DFT results

PET-OMat-S (machine-learned potential) run on PdNi2Al (P4/mmm), at 2.5 GPa finished: volume = 12.3 Å³ per atom
HSE06+D3(BJ) run on Zr4P2Se3S (Pm), -0.75% uniaxial strain along [100] finished: volume = 20.5 Å³ per atom
SevenNet-0 (machine-learned potential) run on Sn4Au3InCu4 (I-42m, No. 121) finished: volume = 20.4 Å³ per atom
DFT-HSE06 run on Co3IrZr2 (R-3m, No. 166) finished: volume = 14.1 Å³ per atom
CAM-B3LYP run on Cd2AsI (I-42d, No. 122) finished: volume = 34.7 Å³ per atom
DFT-PBEsol run on Ag2Au2CaBa (P-3m1, No. 164) finished: volume = 24.7 Å³ per atom
SevenNet-0 (machine-learned potential) run on PtRu2Sc3 (P4/mmm, No. 123) finished: volume = 17.0 Å³ per atom
optPBE-vdW run on Zn2MgLa (Amm2, No. 38) finished: volume = 24.0 Å³ per atom